DFT results

BaPb2P2 (R-3m), species: O2
functional: DFT-r2SCAN
energy released on O2 uptake: 7.97 eV per molecule
first-step gravimetric O2 capacity: 4.6 %